| Formula | Case | Functional | Remark | Result |
|---|---|---|---|---|
| a-HfO2 slab with 6.7 surface OH per nm² | inhibitor layer of HCOOH (bound by HCOOH + OH* → CHO2* + H2O), 1.19 nm² cell | r2SCAN+rVV10 | this method missed its lab check on layers' densities and losses; one patch of a glass that a learned potential made | coverage-dependent reaction energy per added molecule (0 to 0.8 molecules per nm²) -0.59 eV; coverage-dependent reaction energy per added molecule (0.8 to 1.7 molecules per nm²) -0.52 eV; coverage-dependent reaction energy per added molecule (1.7 to 2.5 molecules per nm²) -0.70 eV; coverage-dependent reaction energy per added molecule (2.5 to 3.3 molecules per nm²) -0.33 eV; coverage-dependent reaction energy per added molecule (3.3 to 4.2 molecules per nm²) -0.69 eV; coverage-dependent reaction energy per added molecule (4.2 to 5 molecules per nm²) -0.21 eV |
| a-Al2O3 slab with 7.2 surface OH per nm² | inhibitor layer of bis(dimethylamino)dimethylsilane (bound by SiMe2(NMe2)2 + H* → SiC4H12N* + C2H7N), 1.11 nm² cell | HSE06-D3(BJ)//r2SCAN+rVV10 | r2SCAN+rVV10 missed its lab check on layers' densities and losses; one patch of a glass that a learned potential made; the slab has a lower form | coverage-dependent reaction energy per added molecule (0 to 0.9 molecules per nm²) -1.42 eV |
| unmodified copper (100) | ordered monolayer of the phosphonic acid C12H11O3P (R-PO(OH)2 → RPO3H* + ½ H2, R = biphenyl-4-yl) | r2SCAN+rVV10 on rev-vdW-DF2 geometries | not checked against measurements; a small difference, which magnifies errors; at one density or more, a proton has passed between the heads, so the equation gives their average form | reaction energy per additional molecule as coverage goes from 4.51 to 5.26 nm⁻² (negative if favourable) -0.8 eV |
| bare TiN(100) | inhibitor layer of butanoic acid (bound by nPrCOOH → C4H7O2* + ½ H2), 1.78 nm² cell | optB88-vdW//r2SCAN+rVV10 | r2SCAN+rVV10 missed its lab check on layers' densities and losses; its electronic state is in doubt | coverage-dependent reaction energy per added molecule (3.9 to 4.5 molecules per nm²) -2.54 eV; coverage-dependent reaction energy per added molecule (4.5 to 5 molecules per nm²) -2.66 eV; coverage-dependent reaction energy per added molecule (5 to 5.6 molecules per nm²) -2.15 eV; coverage-dependent reaction energy per added molecule (5.6 to 6.2 molecules per nm²) 0.55 eV |
| bare W(110) slab | inhibitor layer of (dimethylamino)trimethylsilane (bound by SiMe3(NMe2) → SiC5H14N* + ½ H2), 1.48 nm² cell | optB88-vdW//r2SCAN+rVV10 | r2SCAN+rVV10 missed its lab check on layers' densities and losses; its electronic state is in doubt | coverage-dependent reaction energy per added molecule (2 to 2.7 molecules per nm²) -0.10 eV |
| bare Ru(0001) slab | inhibitor layer of hexamethyldisilazane (bound by SiMe3(NHSiMe3) → Si2C6H18N* + ½ H2), 1.57 nm² cell | optB88-vdW//r2SCAN+rVV10 | r2SCAN+rVV10 missed its lab check on layers' densities and losses; its electronic state is in doubt | coverage-dependent reaction energy per added molecule (1.9 to 2.5 molecules per nm²) -0.48 eV |
| methylated a-SiO2 (SiOCH model) with 2.8 Si-CH3 and 1.4 OH per nm² | inhibitor layer of bis(dimethylamino)dimethylsilane (bound by SiMe2(NMe2)2 + H* → SiC4H12N* + C2H7N), 1.45 nm² cell | optB88-vdW//r2SCAN+rVV10 | r2SCAN+rVV10 missed its lab check on layers' densities and losses; another form might fill its gaps; one patch of a glass that a learned potential made; the slab may have a lower form | coverage-dependent reaction energy per added molecule (0 to 0.7 molecules per nm²) -1.25 eV; coverage-dependent reaction energy per added molecule (0.7 to 1.4 molecules per nm²) 0.12 eV |
| unmodified gold (111) | ordered monolayer of the thiol C12H10S (R-SH → RS* + ½ H2, R = biphenyl-4-yl) | rev-vdW-DF2 | not checked against measurements; without the metal adatoms that real thiolates bind; without the herringbone reconstruction; a small difference, which magnifies errors | reaction energy per additional molecule as coverage goes from 3.43 to 3.92 nm⁻² (negative if favourable) -0.3 eV; reaction energy per additional molecule as coverage goes from 3.92 to 4.58 nm⁻² (negative if favourable) -0.3 eV |
| bare Mo(110) | ordered monolayer of the thiol C4H10S (R-SH → RS* + ½ H2, R = butyl) | r2SCAN+rVV10 on rev-vdW-DF2 geometries | not checked against measurements; a small difference, which magnifies errors | reaction energy per additional molecule as coverage goes from 3.58 to 4.09 nm⁻² (negative if favourable) -2.8 eV; reaction energy per additional molecule as coverage goes from 4.09 to 4.77 nm⁻² (negative if favourable) -2.5 eV |